DFT results

According to r²SCAN molecular dynamics, the recoil ejection of N from the surface of bare (100)-oriented NbN surface (single recoil event of 7.93 eV, outermost N knocked outward at 0° to the surface normal, 5 N-Nb bonds to the substrate, 0.78 nm² supercell at 0 K) has a kinetic energy of the N along the normal (at 5.23 fs) of 7.18 eV, a kinetic energy of the N along the normal (at 10.97 fs) of 5.25 eV, a kinetic energy of the N along the normal (at 16.76 fs) of 3.21 eV, a kinetic energy of the N along the normal (at 26.43 fs) of 1.41 eV, a kinetic energy of the N along the normal (at 40.92 fs) of 0.68 eV and a kinetic energy of the N along the normal (at 57.76 fs) of 0.47 eV.
According to transition-state theory on r²SCAN+rVV10 (no better than guessing on published processes), the initial uptake of (1,3-cyclohexadiene)(p-cymene)ruthenium with no inhibitor on bare Ru(0001) versus β-Si3N4(0001) with 6.0 OH and 6.0 NH per nm² (precursor at 10 Pa) (remark: this method missed its lab check on sticking probabilities; first steps on ideal surfaces, not a film's selectivity; the limits are for a further step that takes 1 s or no time; the slab has a lower form; this approach missed its lab check on selectivity; uptake on Ru(0001) may be too high; uptake on hydroxylated Si3N4 may be too low) has a lower limit of log10 of the uptake rate on Ru(0001) over that on hydroxylated Si3N4 (150 °C) of 14.7, a lower limit of log10 of the uptake rate on Ru(0001) over that on hydroxylated Si3N4 (250 °C) of 12.9, a lower limit of log10 of the uptake rate on Ru(0001) over that on hydroxylated Si3N4 (350 °C) of 11.7, a upper limit of log10 of the uptake rate on Ru(0001) over that on hydroxylated Si3N4 (150 °C) of 17.1, a upper limit of log10 of the uptake rate on Ru(0001) over that on hydroxylated Si3N4 (250 °C) of 17.7 and a upper limit of log10 of the uptake rate on Ru(0001) over that on hydroxylated Si3N4 (350 °C) of 18.1.
At the r²SCAN level, monoclinic HfO₂ (space group P2₁/c) (baddeleyite type, a < b < c, β = 100°, shear plane (110), shear direction [001̄], all other σij = 0) shows a distance between the Hf-O neighbours that the load stretches most (at 11.3% shear strain) of 2.488 Å and a distance between the Hf-O neighbours that the load stretches most (at 12.2% shear strain) of 2.570 Å.
At the TASK level, O vacancy in the vicinity of the a-Al₂O₃/a-ZrO₂ interface (3.0 Å from interface 1 in a-Al₂O₃, coordinated by 3 Al) (remark: one site in one model; shallow levels aren't counted; a lower structure may be missing) shows a stable charge with the Fermi level at the VBM of amorphous ZrO2 of 2 e and a stable charge with the Fermi level at the CBM of amorphous ZrO2 of 0.00 e.
At the RPBE ΔSCF on r²SCAN+rVV10 geometries level, an N atom (bonded to 2 C and Sn, and to Al of the surface; N-C 1.47 Å, N-Sn 2.24 Å, N-surface Al 2.08 Å) of intact adsorbed Sn(NMe2)4 on clean (110)-oriented NiAl surface (adsorbed at an areal density of 1.08/nm²) (remark: its lab check passed, but had no case like this; partly dissociated, with a bond stretched by over 18%) shows a core-level N 1s binding energy (from the Fermi level, calibrated to one measured line) of 398.65 eV.
According to rev-vdW-DF2, the band of the rock of NH2 bonded to Hf and N (mixed with the twist of NH2 bonded to Hf and N; one mode per cell) at the reacting site after the step O-HfCl3* + N2H4 → O-HfCl2(NHNH2)* + HCl (earlier: HfCl4 binds at O-H and loses Cl as HCl) on Q³ α-cristobalite SiO₂(101) surface (4.9 SiOH nm⁻²) (cell area 1.6 nm²) (remark: not checked against measurements; the product may have lower forms) has an infrared intensity (per cell, field normal to the surface) of 5.3 km/mol.
At the harmonic transition-state theory on rev-vdW-DF2 level, the reaction Ru(dmpd)2* → Ru(CH3C(CH)CHC(CH2)CH3)(dmpd)* + H* on Ru(10-15) (dmpd: 2,4-dimethylpentadienyl) (remark: this method missed its lab check on barriers) shows a log10 of the forward rate constant in s⁻¹ (200 °C) of 13.0, a log10 of the forward rate constant in s⁻¹ (300 °C) of 13.1, a log10 of the forward rate constant in s⁻¹ (400 °C) of 13.1, a log10 of the backward rate constant in s⁻¹ (300 °C, per site at unit coverages) of -1.1 and a log10 of the reaction probability per collision from the gas (300 °C) of 0.0.
According to r²SCAN+rVV10, the reaction La-O + HF → La-F + H-O of one molecule with one La-O bond in a-La₂O₃ (one typical site with d(La–O) = 2.39 Å, CN(attacked La) = 6 O, CN(leaving O) = 4 La, ∠La–O–La = 91°, 99° and 159° to this bond) (remark: this method missed its lab check on reaction energies; a learned potential made the glass; other bonds change too; the search is unsure in glasses with a metal; the molecule falls apart with no barrier; the attacked bond doesn't fully break) has a free energy of reaction (each gas at 1 bar, 25 °C) of -1.06 eV, a free energy of reaction (each gas at 1 bar, 400 °C) of -0.53 eV and a free energy of reaction (each gas at 1 bar, 900 °C) of 0.16 eV.
At the PBEsol level, cluster of 4 Ni atoms on freestanding single-layer MoS₂ with one S vacancy per 16 top-layer S sites (lowest-energy structure found, unreacted with the surface) (remark: the same calculation in r2SCAN+rVV10 missed its lab check; each separated part has a vacancy of its own) shows a binding energy per atom against isolated adatoms (positive if bound) of -0.36 eV, an energy to detach one atom as an isolated adatom of -0.78 eV and an energy to split into adsorbed clusters of 2 and 2 atoms of 0.13 eV.
At the HISS level, interstitial O₂ in a-InGaZnO with In:Ga:Zn = 1:1:2 (site: beside a void, form at q = 0: triplet O₂, metal bonds: none on either O) (remark: a learned potential made the glass; not checked against measurements, and a related check on crystals missed; one site in one model) shows a transition level below conduction band (0/-2) of 1.01 eV, a transition level below conduction band (0/-1) of 1.49 eV and a transition level below conduction band (-1/-2) of 0.54 eV.
According to r²SCAN+rVV10, the etch step Cl2(g) → Cl (on 1 O) + Cl (on 1 Sn) (Cl2 breaking its Cl-Cl bond) on pristine rutile SnO₂(110) (1.29 nm² surface cell) (remark: sensitive to the slab's thickness; charges from the smooth valence density) has a Bader charge of the reacting Sn atom at the transition state of 2.51 e and a Bader charge of the reacting O atom at the transition state of -1.07 e.
At the harmonic transition-state theory on rev-vdW-DF2 level, Mo(NH₃)Br₃* dissociation to Mo(NH₂)Br₃* and H* on the Mo/N termination of β-Mo₂N(001) (remark: this method missed its lab check on barriers; the barrier may be far too high, as the path may not begin at the reactant's lowest pose) shows a log10 of the forward rate constant in s⁻¹ (200 °C) of 7.9, a log10 of the forward rate constant in s⁻¹ (300 °C) of 8.7, a log10 of the forward rate constant in s⁻¹ (400 °C) of 9.3 and a log10 of the backward rate constant in s⁻¹ (300 °C, per site at unit coverages) of -2.2.